{"formula": "SrMg9Y2", "sg": "R-3m", "case": "V_Sr⁰, 48-atom cell, from the pure elements", "xc": "r²SCAN", "ΔEf [eV]": 2.34}